Simulation summary

Within r2SCAN+rVV10, triclinic C$_{18}$H$_{16}$ClN$_3$O$_2$ in P-1 is found to have a ΔE$_f$ of -0.11 eV/atom. Within r2SCAN+rVV10, rhombohedral CsIn$_2$NpCl$_6$ in R3 is found to have a ΔE$_f$ of -1.82 eV/atom. Within r2SCAN, SrLa7Cu4Sn4O24 in Pm is found to have a ΔE$_f$ of -2.54 eV/atom. Within r2SCAN, hexagonal Zr$_2$Co$_3$Si in P6$_3$/mmc is found to have a ΔE$_f$ of -0.48 eV/atom. Within r2SCAN, monoclinic Eu$_2$YTaO$_6$ in P2$_1$/c is found to have a ΔE$_f$ of -3.44 eV/atom. orthorhombic FeNiRh$_4$ in Pmmm was studied in r2SCAN, where its ΔE$_f$ equals 0.00 eV/atom. Within r2SCAN+rVV10, monoclinic PaSeBr$_2$ in P2$_1$/m is found to have a ΔE$_f$ of -1.59 eV/atom. Within r2SCAN, hexagonal Y$_3$Cu$_2$Ag$_3$ in P-62m is found to have a ΔE$_f$ of -0.25 eV/atom. Within r2SCAN+rVV10, tetragonal Ba$_2$Ca$_2$Sb$_2$O in I4/mmm is found to have a ΔE$_f$ of -1.92 eV/atom. orthorhombic HfTaCo$_2$H$_6$ in Amm2 was studied in r2SCAN, where its ΔE$_f$ equals -0.24 eV/atom. rhombohedral VFe$_{11}$Si$_4$ in R-3m was studied in r2SCAN, where its ΔE$_f$ equals -0.24 eV/atom. Within r2SCAN, cubic Cs$_2$AlF$_6$ in Fm-3m is found to have a ΔE$_f$ of -3.08 eV/atom. monoclinic Hf$_6$P$_2$N in C2/m was studied in r2SCAN, where its ΔE$_f$ equals -1.18 eV/atom. Within r2SCAN, rhombohedral Ba$_7$Ru$_4$O$_{15}$Br$_2$ in R-3m is found to have a ΔE$_f$ of -2.25 eV/atom. monoclinic Hf$_2$CuSi$_2$ in C2/m was studied in r2SCAN, where its ΔE$_f$ equals -0.72 eV/atom. Within r2SCAN+rVV10, orthorhombic C$_6$H$_9$IO$_4$ in P2$_1$2$_1$2$_1$ is found to have a ΔE$_f$ of -0.41 eV/atom.